Calculated properties

[r2SCAN meta-GGA] BaMgPH (P4/nmm), on the lattice of BaMgAsH: elastic constant C33 = 46.00 GPa, elastic constant C44 = 22.80 GPa, Poisson's ratio (Hill) = 0.207, isotropic aggregate V_P = 4.428 km/s, shear sound speed (polycrystalline) = 2.691 km/s, Θ_D (elastic) = 310.6 K
[DFT (PBEsol)] CdNa₂STe (P3m1, trigonal): elastic constant C33 = 33.99 GPa, elastic constant C44 = 14.31 GPa, Poisson's ratio (Hill) = 0.287, isotropic aggregate V_P = 3.384 km/s, shear sound speed (polycrystalline) = 1.851 km/s, Θ_D (elastic) = 207.9 K
[HSE06 hybrid DFT] CdMgTe₂ (P-4m2, tetragonal): elastic constant C33 = 49.06 GPa, elastic constant C44 = 19.61 GPa, Poisson's ratio (Hill) = 0.336, isotropic aggregate V_P = 3.486 km/s, shear sound speed (polycrystalline) = 1.731 km/s, Θ_D (elastic) = 177.7 K
[DFT (PBEsol)] Au₅NiSb (P4/mmm, tetragonal), cell parameters taken from Au₅NiAs: elastic constant C33 = 208.0 GPa, elastic constant C44 = 56.21 GPa, Poisson's ratio (Hill) = 0.408, isotropic aggregate V_P = 3.726 km/s
[DFT (PBEsol)] AlOZr₂ (P6₃/mmc, hexagonal), cell parameters taken from Ti₂AlO: elastic constant C33 = 485.5 GPa, elastic constant C44 = 207.8 GPa, Poisson's ratio (Hill) = 0.339, isotropic aggregate V_P = 8.154 km/s, shear sound speed (polycrystalline) = 4.025 km/s, Θ_D (elastic) = 577.5 K
[r2SCAN meta-GGA] AlMo₅W₄ (P4/mmm, tetragonal): elastic constant C33 = 386.1 GPa, elastic constant C44 = 94.86 GPa, Poisson's ratio (Hill) = 0.308, isotropic aggregate V_P = 5.589 km/s, shear sound speed (polycrystalline) = 2.946 km/s, Θ_D (elastic) = 391.9 K
[r2SCAN meta-GGA] Al3NiRu (P3m1): elastic constant C33 = 299.2 GPa, elastic constant C44 = 69.99 GPa, Poisson's ratio (Hill) = 0.297, isotropic aggregate V_P = 6.625 km/s, shear sound speed (polycrystalline) = 3.558 km/s, Θ_D (elastic) = 484.5 K
[DFT (PBEsol)] Z-phase CrNNb: elastic constant C33 = 540.5 GPa, elastic constant C44 = 126.6 GPa, Poisson's ratio (Hill) = 0.260, isotropic aggregate V_P = 8.180 km/s, shear sound speed (polycrystalline) = 4.657 km/s, Θ_D (elastic) = 695.0 K
[DFT (PBEsol)] BaH₄Ti (R-3m, rhombohedral): elastic constant C33 = 147.9 GPa, elastic constant C44 = 41.04 GPa, Poisson's ratio (Hill) = 0.289, isotropic aggregate V_P = 4.664 km/s, shear sound speed (polycrystalline) = 2.540 km/s, Θ_D (elastic) = 376.9 K
[DFT (PBEsol)] Al₂BaO₆Ti (R-3, rhombohedral): elastic constant C33 = 204.9 GPa, elastic constant C44 = 23.84 GPa, median optical excitation energy = 7.965 eV, Poisson's ratio (Hill) = 0.295, isotropic aggregate V_P = 6.789 km/s, shear sound speed (polycrystalline) = 3.660 km/s
[r2SCAN meta-GGA] BiCa₂K₂Sb (P4mm, tetragonal): elastic constant C33 = 31.75 GPa, elastic constant C44 = 6.61 GPa, Poisson's ratio (Hill) = 0.281, isotropic aggregate V_P = 3.092 km/s, shear sound speed (polycrystalline) = 1.708 km/s, Θ_D (elastic) = 165.6 K
[DFT (PBEsol)] Ni5GeAs (P4/mmm): elastic constant C33 = 240.9 GPa, elastic constant C44 = 97.72 GPa, Poisson's ratio (Hill) = 0.349, isotropic aggregate V_P = 5.684 km/s, shear sound speed (polycrystalline) = 2.734 km/s, Θ_D (elastic) = 401.9 K